r2SCAN+rVV10 run on monoclinic InSrLiAs₂ (C2/m) finished: quadrupole coupling size (Sr) = 52.8 MHz, highest NQR line (Sr) = 8.54 MHz, field gradient Vzz (In) = 7.57 ×10²¹ V/m², field gradient's asymmetry (In) = 0.62, quadrupole coupling size (In) = 141 MHz, highest NQR line (In) = 22.8 MHz
r2SCAN meta-GGA run on Ca2RuOsO6 (P21/m) finished: site moments (Ru) = 0.88 μB, site moments (Os) = 1.18 μB